DFT results

orthorhombic yttrium fluoride (space group Pnma), diffusion of interstitial cobalt, neutral charge state, unpaired electrons: 1
functional: r2SCAN
migration barrier (along [0 1 0]): 0.23 eV
upper bound on the migration barrier (in all three dimensions): 0.79 eV

Ga2O3 (space group C2/m), In migration by the interstitial mechanism, β-phase, charge +3
functional: r2SCAN
remark: In r2SCAN a form with the displaced host atom further from the guest, or the host further rearranged, lies up to 0.2 eV below the lowest compact form
migration barrier (along [0 1 0]): 0.99 eV
upper bound on the migration barrier (within the (1 0 0) plane): 1.23 eV
upper bound on the migration barrier (in all three dimensions): 1.61 eV

wurtzite beryllium oxide (space group P63mc), vacancy-mediated sulfur diffusion on the oxygen sublattice, 2+ charge state
functional: HSE06
migration barrier (within the (0 0 1) plane): 2.53 eV
top of the highest hop in which the guest moves: 1.02 eV

zircon-type ZrSiO4 (space group I41/amd), vacancy-mediated carbon diffusion on the oxygen sublattice, 2- charge state
functional: HSE06
migration barrier (in all three dimensions): 4.08 eV
top of the highest hop in which the guest moves: 4.08 eV

θ-alumina, diffusion of interstitial zinc, 2+ charge state
functional: RPA+ on r²SCAN's orbitals
remark: this method missed its lab check
migration barrier (along [0 1 0]): 0.92 eV

monoclinic hafnium oxide, diffusion of interstitial vanadium, 2+ charge state, unpaired electrons: 3
functional: RPA+ on HSE06's orbitals
remark: this method missed its lab check
migration barrier (along [1 0 1]): 2.83 eV

bulk 2H-molybdenum disulfide, diffusion of interstitial silicon, 2+ charge state
functional: CCSD(T) embedded in RPA+
remark: The program warned of gap_may_close; this method missed its lab check
migration barrier (within the (0 0 1) plane): 1.26 eV

aluminum, vacancy-mediated gold diffusion on the aluminum sublattice
functional: r2SCAN
migration barrier (in all three dimensions): 0.71 eV
top of the highest hop in which the guest moves: 0.58 eV
activation energy of diffusion: 1.29 eV
vacancy formation energy: 0.79 eV
solute-vacancy binding energy (positive if they attract): 0.21 eV
measured: Al (Fm-3m): activation energy of diffusion = 116 kJ/mol (for Au, dilute)

manganese distannide (space group I4/mcm), manganese vacancy hopping, path: the easiest
functional: r²SCAN on a learned potential's paths
migration barrier: 0.94 eV

In2O3, Zn migration by the vacancy mechanism, bixbyite, on In's site, paired with a vacancy of In, charge -4
functional: r2SCAN
remark: The guest and the vacancy have formal charges of one sign, so they may repel, and be kept together only by the definition; this method missed its lab check
migration barrier (in all three dimensions): 1.98 eV

gallium phosphide, diffusion of interstitial hydrogen, 1+ charge state
functional: r2SCAN
migration barrier (in all three dimensions): 0.77 eV

orthorhombic disilicon dinitride oxide, diffusion of interstitial iron, neutral charge state, unpaired electrons: 2
functional: CCSD(T) embedded in RPA+
remark: this method missed its lab check
migration barrier (along [0 0 1]): 0.47 eV